crystal & space group & system & theory & largest displacement of a host atom [Å] \\
\hline
Ca8PdAu5 & I-4 & neutral H interstitial, 28-atom cell & r2SCAN & 0.109 \\